Formula & Method & Quasiparticle weight at conduction bottom \\
\hline
cubic nickel oxide & GW (G0W0@r2SCAN) & 0.68 \\